First-principles data

GaGeAsS (space group P3m1) by r2SCAN+rVV10 -> bulk over shear modulus 1.53, longitudinal sound speed 3.77 km/s, transverse sound speed 2.23 km/s, mean sound speed 2.47 km/s, Debye temperature 258 K, minimum lattice thermal conductivity 0.56 W/(m K)